DFT results

formula  system  theory  remark  result
Si_S in free-standing monolayer 1T-SnS$_{2}$  -  HSE  the same atoms are lower as another defect; such sites, shapes and spins missed their lab check  spin magnetic moment per supercell, charge state +2 0.0 μB; nearest-neighbor Si–S distance in charge state +2 2.17 Å; Bader charge on Si (q = +2) 1.20 e; spin magnetic moment per supercell, charge state +1 1 μB; nearest-neighbor Si–S distance in charge state +1 2.16 Å; Bader charge on Si (q = +1) 1.22 e
oxygen-vacancy–sulfur complex near the interface of an amorphous Al$_{2}$O$_{3}$ film on amorphous InGaZnO$_{4}$  in the amorphous InGaZnO$_{4}$, 2.4 Å away from interface 1  HSE  one site in one model  net spin polarization N↑ − N↓ in charge state 0 0.00 μB; d$_{min}$ of the S atom (bond to Ga, q = 0) 2.236 Å; IAO charge of the S atom, charge state 0 -0.53 e